Hf6CoSe2 (P-62m), +1.6% uniaxial strain along [1-100]; HSE; atomic volume 18.8 Å3/atom
NbTl₂Br₂I₄ (#139); SevenNet-0 (machine-learned potential) (remark: doubtful: it relaxed to a cell whose proportions differ from the given one's by over 8%); atomic volume 39.7 Å3/atom